Calculated properties

| Crystal | System | Theory | Remark | W 4f7/2 BE (vs. E_F, one-point calibration to experiment) [eV] | XPS chemical shift of W 4f7/2 from the substrate component [eV] |
|---|---|---|---|---|---|
| clean (110) surface of tungsten | surface W atom (bonded to H and 10 W, and to C of the adsorbate; level with the adsorbate-free surface's top heavy atom; one of 2 alike) beside intact adsorbed tricarbonyl(1,3-cyclohexadiene)ruthenium, coverage 0.88 × 10¹⁴ cm⁻² | PBEsol ΔSCF on r2SCAN+rVV10 geometries | its lab check passed, but had no case like this; partly dissociated, with a bond stretched by over 18% | 31.18 | -0.21 |